{"compound": "ZrCr₂Ge₂", "space_group": "I4/mmm", "system": "at p = 7.5 GPa", "method": "PBEsol", "net magnetic moment [μB/atom]": 0.00}